DFT results

compound & space group & system & method & remark & result \\
\hline
CF2Cl + H⁻ channel of DEA to gaseous CHF2Cl & - & - & ωB97M-V//ωB97X-D3(BJ) & not checked against measurements & thermodynamic threshold (T = 0 K) 3.55 eV \\
reaction Ru(EtCp)2(g) + 14 (CH3)2NNH2(g) → Ru(s) + 14 CH3NCH2(g) + 14 HCN(g) + 23 H2(g) & - & - & RPBE//rev-vdW-DF2 & this method missed its lab check, putting depositions too far uphill & ΔE_rxn (electronic) 20.51 eV; reaction free energy at 200 °C with each gas at 1 bar -11.40 eV; reaction free energy at 300 °C with each gas at 1 bar -16.64 eV; reaction free energy at 400 °C with each gas at 1 bar -21.96 eV \\
HfO2, polar orthorhombic phase (Pca21) & - & clamped to the polar phase's (111) plane at 0% biaxial strain, in its own lowest orientation & HSE06 on r2SCAN+rVV10 geometries & not checked against measurements & calculated Eg 6.14 eV \\
reaction MoCl4(g) + 4 SiH3Cl(g) → MoSi2(s) + 2 SiCl4(g) + 6 H2(g) & - & - & RPBE//rev-vdW-DF2 & this method missed its lab check, putting depositions too far uphill & ΔE_rxn (electronic) -3.48 eV; reaction free energy at 200 °C with each gas at 1 bar -4.54 eV; reaction free energy at 300 °C with each gas at 1 bar -4.72 eV; reaction free energy at 400 °C with each gas at 1 bar -4.91 eV \\
elemental silicon-I & - & pair made of Sn at a substitutional site and a Si vacancy (SnSi–VSi), charge +1, spin 1/2, about C2h symmetry, nucleus: Sn with 6 Si at 2.87 to 2.89 Å, part of the defect, 2.87 Å from the atom with the most spin & DD-PBE0 on HSE06 geometries & sensitive to the k-mesh & atomic spin population (Voronoi partitioning) 0.000 electrons \\
second intermediate in the aqueous cleavage of the Si-O bond of Si(NH2)(OH)2-OSiH3 (a cluster model of silicon oxynitride) by water (helped by H3PO4) & - & 3 further explicit waters, etchant at 1 mol/L, associative path; at this point: adduct & B3LYP-D4/C-PCM & - & Si–O_LG distance (LG: leaving group) 1.730 angstrom \\
(Ca, Si) co-doped layered hexagonal AlN with 4.17% Ca and 4.17% Si on the cation sites, layers held flat & - & stress-free, one quasi-random Al44Ca2Si2N48 cell & DFT (r2SCAN) & not checked against measurements & total energy difference with respect to the wurtzite phase 253.2 meV per formula unit \\
hexagonal LaNiIn & #189 & r2SCAN structure & r2SCAN + Boltzmann transport with a constant mean free path & this method missed its lab check; so anisotropic that a polycrystal's value can lie far from the mean & apparent carrier density 1/(e·abs(⟨RH⟩)) at 295 K 2.03 ×10²² cm⁻³; Hall mobility at 295 K normalized to a 1 nm mean free path 1.85 cm2/V·s \\
free-standing (001) slab of polar orthorhombic (Pca21) Hf0.5Zr0.5O2 with 8 cation layers & - & polar axis c, Hf and Zr in alternate planes, with 1 × (F⁻ added on the positive face and O replaced by F on the negative face) per 26 Å² cell & r2SCAN+rVV10 & not checked against measurements & film-center polar displacement along the bulk polar direction divided by the bulk polar displacement 109 %; magnitude of the in-plane relative cation–anion displacement in the middle of the slab 0.004 angstrom; mid-film polar displacement δz (cations relative to anions, z toward the positive face) 0.315 angstrom \\
bare Mo(110) & - & C atom (in C5H13O2Si; bonded to 2 H and 2 C) of reacted Si(nPr)(OMe)3 (split into C5H13O2Si (on Mo) and CH3O (on Mo)), coverage 0.65 per nm² & r2SCAN ΔSCF on r2SCAN+rVV10 geometries & its lab check passed, but had no case like this; other products may be lower & binding energy of the C 1s photoemission line (zero at the Fermi level, calibrated using one measured line) 285.08 eV \\
TiN(111) surface with a full O monolayer at bulk-continuation N sites, one in three O present as O-H & - & reaction O-H* + MoCl5 → O-MoCl4* + HCl at a full inhibitor layer of trimethoxy(propyl)silane (bound by Si(nPr)(OMe)3 + H* → SiC5H13O2* + CH4O; 1.8 per nm²), 1.62 nm² cell, gas at 10 Pa & transition-state theory on optB88-vdW//r2SCAN+rVV10 & not checked against measurements; each molecule is taken to wait as the bound ion; with estimated vibrations & Arrhenius activation energy of the gaseous product's desorption step, 400 °C 0.30 eV; 400 °C desorption rate constant of the gaseous product, as log10(k/s⁻¹) 12.4 \\
zinc blende aluminium arsenide & #216 & Ge dopant on an As site (GeAs), charge -1, no free-carrier scattering, 1e20 defects/cm³ & HSE06 (partly with r2SCAN force constants) + T-matrix and Boltzmann transport & the same calculation in r2SCAN missed its lab check on dopants that give free carriers; the defect's scattering is probably a little low; the change in the bonds probably reaches beyond the atoms calculated & κL (300 K, defect IFC perturbation only) 81.1 W/(m·K) \\